Ni2MgSi2, (100)-cut slab, thickness t ≈ 11 Å (ordered-cell indices), In substitution at the outermost Mg sites
functional: hybrid DFT (HSE06)
vacuum work function: 4.82 eV

PtSSe, I substituting for Se (site 3 of 4) in a sheet, 1 in 12
functional: BLYP
remark: doubtful
vacuum work function: 4.35 eV

TiMnRhGe in F-43m, (110) surface, 10.5 Å film
functional: DFT-PBEsol
vacuum work function: 4.48 eV

NbTa3C(110) slab in C2/m, 12.5-Å-thick slab
functional: r2SCAN+SOC
vacuum work function: 3.51 eV